Calculated properties

[HSE06 on r²SCAN geometries] amorphous indium gallium oxide with an atomic In:Ga ratio of 2:1, In atom (bonded to 6 O; to 5 O without the defect; 3.60 Å from the defect) at interstitial H (charge -1; as H on metal; nearest metals Ga at 1.7 Å, In at 2.2 Å, In at 2.8 Å, Ga at 2.9 Å and Ga at 3.1 Å) (remark: such values missed their lab check, which had only other elements; a learned potential made the glass; the structure isn't a minimum in HSE06; usually not the lowest form at this charge): ¹¹⁵In nuclear quadrupole coupling constant (C_Q) = -182 MHz
[HSE06 hybrid DFT] interstitial Ga atom in the vicinity of the a-Al2O3/a-InGa3Zn2O8 interface, 1.3 Å into the amorphous InGa3Zn2O8 from interface 1, bonded to 4 O at charge +3, bonded to 1 Ga + 3 O at charge +1 (remark: one site in one model; a metastable level; includes a wider rearrangement of the stack; the defect moves or rebonds away from this site; not converged with the cell's size; an unsure charge correction; this method missed its lab check): trap energy ET − EV for the +2/+1 transition, with respect to the a-InGa3Zn2O8 valence band = 2.34 eV, thermodynamic transition level (+2/+1), energy below the conduction band minimum of amorphous InGa3Zn2O8 = 0.52 eV, trap energy ET − EV for the +2/+1 transition, with respect to the a-Al2O3 valence band = 2.06 eV, thermodynamic transition level (+2/+1), energy below the conduction band minimum of amorphous Al2O3 = 3.38 eV
[r2SCAN meta-GGA] interstitial B at the Si-terminated CoSi2(111) ∥ Ta-terminated WC-prototype TaN(0001) coincidence interface, one solute per 0.86 nm² of interface, lattice-matched at 7:12 surface cells with a 10.9° twist, mismatch strain of -2.2% and -2.2% taken up by TaN (remark: not checked against measurements; an idealized interface, with no sites tried inside the TaN; it's nearly two separate defects in one place; on the faces it's nearly two separate defects; the conductor would break within itself first): free-surface segregation energy from its most stable form, which pushes one Co off its site into an interstice, in bulk CoSi2 (negative if bound) (solute on the CoSi2 fracture surface) = -0.72 eV
[HSE06 hybrid DFT] 2H-molybdenum ditelluride, Mg_Mo (remark: this charge state isn't settled): shortest Mg–Te bond length, q = 0 = 2.78 Å, distance of the Mg atom from the lattice site, charge 0 = 0.30 Å, shortest Mg–Te bond length, q = -1 = 2.82 Å, distance of the Mg atom from the lattice site, charge -1 = 0.08 Å, shortest Mg–Te bond length, q = -2 = 2.81 Å, distance of the Mg atom from the lattice site, charge -2 = 0.07 Å
[TASK on r²SCAN geometries] heavily germanium-doped AlAs (F-43m, 1.4×10²¹ dopant atoms/cm³ on 6.25% of the arsenic sites), regularly spaced neutral dopants, constrained to the pristine r2SCAN cell, no SO coupling (remark: the same calculation in HSE06 missed its lab check): theoretical hole-induced band gap change in the pristine host (jellium model, equal carrier density) = 0.056 eV, hole effective mass from the plasma frequency (undoped host in jellium, same p) = 0.579 m_0, bare plasma energy of the undoped host with the same number of holes in jellium = 1.80 eV
[HSE06 + transition-state theory with a kT/h prefactor] model 3 of the SiO2/Si(001) interface, Si dangling bond (backed by three Si, a model of the Pb1 centre) near the interface, 1.0 Å into the Si from interface 1, total charge -1, reaction: Si-H → H in one of that atom's back bonds (remark: one path at one site in one model; a carrier stays in the bands, so the reacting atoms have another charge; this method missed its lab check): order of magnitude, log10(k/s⁻¹), of the forward rate with zero-point vibrational energy correction at 125 °C = -11.7, order of magnitude, log10(k/s⁻¹), of the forward rate with zero-point vibrational energy correction at 400 °C = -1.4
[HSE06 hybrid DFT] Al4Sb3As (No. 215), Zn_i, ordered alloy (remark: a lower state may be missing; spin-orbit coupling matters here, and is left out; this method missed its lab check): transition level ε(0/+1) measured from the VBM = 0.74 eV, donor ionization energy (0/+1) = 0.69 eV
[transition-state theory with Eckart tunneling on PBE0-D3(BJ)//ωB97X-D3(BJ)] gas-phase ligand exchange between NbI5 and TiCl4 to form NbClI4 and TiCl3I (remark: not checked against measurements; overstated, as the saddle lies below the reactants): log10 k at 100 °C (high-pressure limit, k in cm³ molecule⁻¹ s⁻¹) = -14.6, log10 k at 200 °C (high-pressure limit, k in cm³ molecule⁻¹ s⁻¹) = -14.9, log10 k at 300 °C (high-pressure limit, k in cm³ molecule⁻¹ s⁻¹) = -15.0, log10 k at 400 °C (high-pressure limit, k in cm³ molecule⁻¹ s⁻¹) = -15.1
[HSE06 hybrid DFT] β-Ga2O3 (C2/m), Fe on Ga's site next to Hf on Ga's site, charge +1, spin 5/2, on the Ga site with 6 O at a mean 2.00 Å and the Ga site with 6 O at a mean 2.00 Å, about C1 symmetry, nucleus: O with 2 Ga at 1.84 to 1.95 Å and 1 Fe at 1.92 Å, 1.92 Å from the atom with the most spin: net p-electron spin within the atom's projector augmented-wave sphere = 0.126 electrons
[HSE06 ΔSCF on r²SCAN+rVV10 geometries] F/a-SiO2 at 4.1 F atoms nm⁻², Hf atom (bonded to 4 O, and to O of the surface) of intact adsorbed Hf(OMe)4, surface concentration Γ = 0.69 nm⁻² (remark: its lab check passed, but had no case like this; one small patch, and a learned potential made the glass; the surface is metastable, as it has a lower form; its calibration, in a metal, may not carry over; at best metastable, as a reacted form is lower; less sure for a transition metal in a compound): EB(Hf 4f7/2) (adsorbate-free surface E_vac = 0, calibrated to one experimental line) = 22.56 eV
[HSE06 hybrid DFT] wurtzite GaN (P63mc), Ge on Ga's site next to Li on Ga's site, charge 0, spin 1/2, about Cs symmetry, nucleus: Li with 3 N at 1.95 to 2.01 Å, part of the defect, 2.43 Å from the atom with the most spin: net p-electron spin within the atom's projector augmented-wave sphere = 0.002 electrons
[r2SCAN meta-GGA] N at the Σ5 (001) twist grain boundary in fcc Rh, one solute atom per 0.72 nm² (remark: not checked against measurements): interstitial free-surface segregation energy relative to bulk Rh, solute left where the cleavage places it (negative when bound) = -1.74 eV
[HSE06 hybrid DFT] InAlP2 (No. 115), Pb_Al: shortest Pb–P bond length, q = +1 = 2.57 Å, distance of the Pb atom from the lattice site, charge +1 = 0.01 Å, shortest Pb–P bond length, q = 0 = 2.67 Å, distance of the Pb atom from the lattice site, charge 0 = 0.02 Å, shortest Pb–P bond length, q = -1 = 2.75 Å, distance of the Pb atom from the lattice site, charge -1 = 0.23 Å
[HSE06-D3//r²SCAN+rVV10] HCOOH on pristine hexagonal wurtzite ZnO(10-10), coverage 0.75 × 10¹⁴ cm⁻², molecular state (remark: at best metastable, as a reacted form is lower in r2SCAN+rVV10): ΔE_ads (negative means binding) = -1.04 eV
[r2SCAN meta-GGA] amorphous gallium zinc oxide with an atomic Ga:Zn ratio of 1:1, Zn atom (bonded to 4 O; 3.63 Å from the defect) at interstitial H (charge -1; as H on metal; nearest metals Zn at 1.7 Å, Ga at 1.8 Å, Zn at 3.1 Å, Zn at 3.2 Å and Ga at 3.2 Å) (remark: such values missed their lab check; a learned potential made the glass; usually not the lowest form at this charge; the sign means little, as η is near 1): ⁶⁷Zn quadrupole coupling C_Q (eQV_zz/h) = -29.8 MHz, η (EFG) = 0.99
[r2SCAN meta-GGA] heavily phosphorus-doped ZnSe (F-43m, 1.4×10²¹ dopant atoms/cm³ on 6.25% of the selenium sites), regularly spaced neutral dopants, constrained to the pristine r2SCAN cell, no SO coupling (remark: not checked against measurements): EV − EF (undoped host with the same number of holes in jellium) = 0.223 eV
[PBEsol (partly with r²SCAN force constants) + T-matrix and Boltzmann transport] c-boron nitride, La_B, charge state +2, free-carrier scattering neglected, defect concentration 1 × 10²⁰ cm⁻³ (remark: the same calculation in r2SCAN missed its lab check on dopants that give free carriers; the defect's scattering is probably a little low; from a small supercell, whose images affect the defect strongly): phonon thermal conductivity at 300 K with mean free paths limited to 20 nm by boundary scattering = 53.0 W/mK, phonon thermal conductivity at 300 K with mean free paths limited to 100 nm by boundary scattering = 119 W/mK, phonon thermal conductivity at 300 K with mean free paths limited to 1000 nm by boundary scattering = 186 W/mK
[DFT (PBEsol)] perovskite-type CaTiO3 incorporating 1 In on the Ti sublattice and 1 H in the interstices per 8 formula units, most stable configuration found, fully relaxed cell, P1 symmetry (remark: not checked against measurements): lowest zone-center optical phonon frequency of the 41-atom cell without LO-TO splitting = 74 cm-1, frequency of the highest zone-center optical mode (41 atoms per cell, no LO/TO splitting) = 2942 cm-1
[DD-PBE0 on HSE06 geometries] α-aluminum oxide (No. 167), nearest-neighbor C_O–C_O pair, charge +1, spin 1/2, about C1 symmetry, nucleus: Al with 3 O at 1.74 to 1.80 Å and 2 C at 2.02 to 2.06 Å, 2.02 Å from the atom with the most spin: quadrupole coupling constant CQ(²⁷Al) = -10.0 MHz, spin-up minus spin-down electron count in the atom's Voronoi cell = 0.015 electrons
[BEEF-vdW on rev-vdW-DF2 geometries] bare Ru(10-10), ordered monolayer of the carboxylic acid C13H26O2 (R-COOH → RCOO* + ½ H2, R = dodecyl), 3.49 molecules per nm², 2 per cell (remark: this kind of calculation missed its lab check; such changes were mostly too negative): work function change upon coating = -1.06 eV
[PBEsol on HSE06 geometries] wurtzite aluminum nitride (No. 186), nearest-neighbor S_N–Hf_Al pair, charge 0, spin 1, about C3v symmetry, nucleus: Hf with 4 N at 2.10 to 2.45 Å and 1 S at 2.40 Å, part of the defect and with the most spin: spin-up minus spin-down electron count in the atom's Voronoi cell = 0.801 electrons
[B3LYP-D4/C-PCM] the second intermediate in the aqueous cleavage of the Ge-O bond of GeF3-OSi(OH)3 (a cluster model of a silicate of Ge) by F⁻, 3 further explicit waters, etchant at 1 mol/L, associative path; at this point: adduct: germanium–oxygen separation along the bond to the leaving group = 1.824 Å
[PBE0-D3(BJ)//ωB97X-D3(BJ)] gas-phase dissociative ionization e⁻ + MoO2H(iPr-amd) → MoO2(iPr-amd) + H⁺ + 2 e⁻, iPr-amd: N,N'-diisopropylacetamidinato (remark: not checked against measurements): thermochemical threshold Eth(0 K) = 15.96 eV
[RPBE//r²SCAN+rVV10] bare Mo(100) following bromine adsorption, 10.1 × 10¹⁴ cm⁻² Br added, removal of one surface atom as MoBr5(g), 0.79 nm² slab cell (remark: not checked against measurements; an upper bound; r2SCAN+rVV10's magnetism here may be an artefact): removal energy at the easiest site found, with any ligands taken from the surface = 3.72 eV
[DFT (PBEsol)] β-Si3N4(0001) with 6.0 NH2 and 6.0 NH per nm², band of the rock of NH2 bonded to Si (mixed with the motion of the slab's own bonds; 7 modes per cell) at the reacting site before the step N-H* + MoCl5 → N-MoCl4* + HCl, 1.5 nm² cell (remark: not checked against measurements; rough, from few k-points): total in-plane IR intensity per cell (both components added) = 980 km/mol
[PBEsol on HSE06 geometries] Hf0.5Zr0.5O2/SiO2/(001) Si heterostructure, O vacancy (charge 0; 0.1 Å into the amorphous Hf0.5Zr0.5O2 from the SiO2/Hf0.5Zr0.5O2 interface nearest the channel's lower face; nearest its centre are Si at 1.3 Å, Zr at 2.0 Å and O at 2.4 Å) in a stack (remark: atoms' shifts narrowly missed their lab check; one small model of the interface): defect-induced initial-state O 1s core-level shift for one atom 2.8 Å from the defect center = 0.13 eV, defect-induced initial-state O 1s core-level shift for one atom 2.9 Å from the defect center = 0.01 eV, defect-induced initial-state O 1s core-level shift for one atom 3.0 Å from the defect center = 0.08 eV, defect-induced initial-state O 1s core-level shift for one atom 3.2 Å from the defect center = 0.05 eV, defect-induced initial-state Si 2p core-level shift for one atom 3.3 Å from the defect center = -0.02 eV, defect-induced initial-state O 1s core-level shift for one atom 3.4 Å from the defect center = 0.20 eV
[a mean-field microkinetic model on RPBE//rev-vdW-DF2 (worse than guessing on published processes)] thermal ALD of TiSi2 on Si/Ti-terminated C54-TiSi2(131) (axes a < b < c) from Ti(CH3CH(CH3)O)4, then SiH4, then H2, doses: 10 Pa for 2 s then 100 Pa for 10 s then 100 Pa for 10 s, with 5 s purges (remark: this model missed its lab check; growth from the precursor alone may be false; the model has no sink for the precursor's carbon, so any that stays limits growth; saturation is unsure, as dense layers rebuild the surface; no growth of TiSi2, with solid SiC favoured; that may be false, as this functional puts deposition too far uphill): net per-cycle Si growth at 200 °C = 0.17 atoms/nm², net per-cycle Ti growth at 200 °C = 0.084 atoms/nm²
[HSE06 ΔSCF on r²SCAN+rVV10 geometries] chlorine-passivated Si(100)-2×1 surface with a single Cl on every dimer atom, surface Cl atom (bonded to Si, and to Al of the adsorbate; 0.2 Å below the adsorbate-free surface's top heavy atom) beside reacted AlHMe2 (split into CH4AlCl (with Cl from the slab, on Cl) and CH3 (on Si)), surface concentration Γ = 0.85 nm⁻² (remark: its lab check passed, but had no case like this; other products may be lower): EB(Cl 2p3/2) (adsorbate-free surface E_vac = 0, calibrated to one experimental line) = 205.16 eV
[LAK with a full core hole on r²SCAN geometries] a-In–Ga–Zn–O with cation ratio In:Ga:Zn = 1:4:1, O atom (of a hydroxyl; neighbours Ga at 1.97 Å (which has 4 O), Ga at 1.97 Å (5 O); H at 0.983 Å; 0.98 Å from the defect) at interstitial H (charge +1; as a hydroxyl; nearest metals Ga at 2.4 Å, Ga at 2.4 Å, Ga at 2.7 Å, In at 3.1 Å and Ga at 3.1 Å), broadening width 1 eV, energies corrected to reproduce the experimental peak in ZnO (remark: not checked against measurements; a learned potential made the glass): O K-edge XAS peak cross-section (1st of 2 peaks) = 1.79 Mb, σ_peak (O K-edge, 2nd of 2 peaks) = 0.49 Mb
[ωB97M-V/SMD//B3LYP-D4] INT3 of OH⁻ attack on the Ge-Si bond of the GeH2F-SiH3 cluster model of SiGe in aqueous solution, 3 further explicit waters, etchant at 1 mol/L, associative path; at this point: with the bond broken and a new group on the center: central Ge atomic charge (IAO) = 1.20 e, leaving Si atom charge (IAO) = -0.29 e
[r²SCAN-D4/SMD//B3LYP-D4] wet chemical oxidation of the Ge-Si bond in SiGe (cluster model GeH2(SiH3)-SiH3) by HO2⁻ in water, alternative path (not the lowest found) via multi-step oxidation, 4 extra explicit waters, 1 M etchant (remark: this method missed its lab check; ωB97M-V's barriers for Ge and SiGe are far above those from measured etch rates): effective activation Gibbs energy at 25 °C (maximum rise above the lowest preceding minimum, reactants included) = 32.7 kJ mol⁻¹
[HSE06 on r²SCAN geometries] aluminum antimonide (AlSb) (No. 216), primary knock-on aluminum atom, one 9.95 eV recoil event along [0.27 -0.77 1] in a 144-atom cell at 0 K, 4-fold coordinated by Sb, launched 48° from the vector to a bonded neighbour, initial line of flight passing 1.1 Å from the Al atom 4.2 Å ahead (remark: not checked against measurements): maximum potential energy along the trajectory relative to the perfect crystal = 8.69 eV